Formula; Symmetry; Case; Functional; Remark; Result
monoclinic AuPd3Te8; C2/m; -; DFT (r2SCAN); -; "lattice constant a 10.46 angstrom; lattice parameter b 8.185 angstrom; unit cell dimension c 8.877 angstrom"
rhombohedral TlRuF6; R-3m; -; DFT (r2SCAN); doubtful: it includes the strain energy of another functional's geometry; E_f -2.08 eV per atom
triclinic Cu12PtNi; P-1; -; DFT (PBEsol); -; "longitudinal sound speed in the polycrystalline material 5.011 km s⁻¹; isotropic aggregate V_S 2.422 km s⁻¹; elastic-constant Debye temperature T_D 358.6 K"
monoclinic AgNiSr3; C2/m; (110) surface, 12.0 Å film; DFT (PBEsol); -; computed bandgap energy 0.00 eV
trigonal PdCsO6I; P312; neutral Cs self-interstitial (Cs(i)), 27-atom cell, from the pure elements; DFT (r2SCAN); -; defect formation enthalpy ΔH_f -1.61 eV
CsTl2NbSe4; I-42m; -; hybrid DFT (HSE06); -; E_f -0.88 eV per atom
orthorhombic Au2NiCo3Mn2N; Fmm2; -; hybrid DFT (HSE06); doubtful: it includes the strain energy of another functional's geometry; E_f -0.08 eV per atom
monoclinic SnAuPd3; C2/c; (001) surface, 9.2 Å film; DFT (r2SCAN); -; surface energy γ 1.10 J/m²
tetragonal tin selenide; I4/m; -; DFT (r2SCAN); -; "lattice constant a 11.81 angstrom; unit cell dimension c 3.920 angstrom"
rhombohedral Zn3CdSeTe3; R3m; -; hybrid DFT (HSE06); -; "computed largest energy gap near the Fermi level 1.803 eV; computed energy separation between the highest filled and lowest empty states 1.803 eV"
hexagonal Mn3Nb2Ge; P63/mmc; Bi substituting for Ge (Bi(Ge)), 25% Bi; DFT-LDA; -; "near-Fermi-level density of states (DOS, window half-width ≈ 0.4 eV) 1.183 states/eV per atom; spin polarization near the Fermi level 37.96 %; total spin magnetic moment of the cell 10.5 μB; largest local magnetic moment (spin contribution) 1.012 μB"
rhombohedral AlZnAg2Sc4; R-3m; neutral Ag antisite on the Sc site (Ag(Sc)) (14-fold site), 32-atom cell, from the pure elements; SevenNet-l3i5 (machine-learned potential); -; defect formation enthalpy ΔH_f 0.46 eV
orthorhombic Nb4LiO6; Pmmm; neutral Li antisite on the Nb site (Li(Nb)) (site 3 of 3), 33-atom cell; hybrid DFT (HSE06); doubtful: the average over energy may be far from the value at the Fermi level itself, and can even change the other way; near-Fermi-level density of states (DOS, window half-width ≈ 0.4 eV) 0.144 states/eV per atom
orthorhombic cesium tetrabromogallate; Pnma; (001) surface, 10.0 Å film; PBEsol+SOC; -; surface energy γ 0.04 J/m²
cubic Hg3Se2Cl2; I213; P substituting for Se (P(Se)), 1 in 8; hybrid DFT (HSE06); doubtful: it includes the strain energy of another functional's geometry; ΔE_sub 1.79 eV
rhombohedral Sn2NbS6; R-3; -; DFT (PBEsol); -; computed bandgap energy 0.00 eV